Within HSE12s, MnCo2Al (Fm-3m) (-0.8% biaxial strain in the (001) plane) (remark: doubtful) is found to have an energy relative to the unstrained structure of 0.978 meV per atom and a mean biaxial stress (tension positive) of -1.110 GPa. orthorhombic Ag₃PSe₄ (Pmn2₁, orthorhombic) was studied in PET-MAD-S 1.6 (machine-learned potential), where its V/N equals 24.3 Å3/atom. Ba4AlGa3O10 (Fmm2) was studied in GGA-PBEsol, where its E_f equals -2.41 eV atom⁻¹. Within GGA-PBEsol, tetragonal ordered Nb₂.₅Ta₀.₅Ir (P4̄m2, tetragonal) is found to have a V/N of 16.7 Å3/atom. trigonal Zn₄BeMgSe₆ (P3m1, trigonal) was studied in PBEsol+U, where its reciprocal of the direction-averaged inverse hole effective mass equals 0.395 m0. rhombohedral B₃AlAsSb₃ (R3m, rhombohedral) was studied in PET-OMAD-S (machine-learned potential), where its V/N equals 19.0 Å3/atom. TiCu2Al (Fm-3m) (+1.6% biaxial strain in the (001) plane) was studied in GGA-PBEsol (remark: without LO-TO splitting), where its highest phonon wavenumber at q = 0 (without LO–TO splitting) equals 304 cm⁻¹. tetragonal HfAgSb (P4/nmm, tetragonal) was studied in PET-OMat-S (machine-learned potential) (remark: doubtful: it relaxed to a cell whose proportions differ from the given one's by over 8%; without LO-TO splitting), where its highest phonon wavenumber at q = 0 (without LO–TO splitting) equals 157 cm⁻¹. Within HSE, NbMo5 (Cmmm) is found to have a lowest zone-center optical phonon frequency (negative if imaginary) of 151.6 cm⁻¹. Within RPA@r²SCAN, trigonal ZrHfC (P3m1, trigonal) is found to have an E_f of -0.68 eV atom⁻¹. Within BLYP+U, HfTiN2O (I4mm) (+1.6% biaxial strain in the (110) plane, other dimensions held) is found to have a lowest zone-center optical phonon frequency (negative if imaginary) of 162.8 cm⁻¹, an average ε∞ of 6.497 and a long-wavelength refractive index n∞ averaged over polarisation directions of 2.549. Within GGA-PBEsol, tetragonal CuAuSb₂Se₄ (I4̄, tetragonal) is found to have a lowest zone-center optical phonon frequency (negative if imaginary) of -59.46 cm⁻¹.